Computed values

An In atom (with a share of the trapped electrons; neighbours O at 2.07, 2.20, 2.23, 2.35 and 2.40 Å; nearest metal Zn at 3.02 Å; 1.93 Å from the defect) at an O vacancy (charge 0; the missing O was bonded to 2 In, 1 Ga and 1 Zn; nearest metals Ga at 1.6 Å, In at 1.9 Å, Zn at 2.3 Å, In at 2.7 Å and Ga at 3.0 Å) in amorphous In-Ga-Zn-O (In:Ga:Zn = 1:1:2) was studied in r2SCAN meta-GGA (remark: such values missed their lab check, which had only other elements; a learned potential made the glass; includes a lasting rearrangement of the glass), where its ¹¹⁵In NQCC (C_Q) equals 91 MHz and its EFG asymmetry parameter η equals 0.70.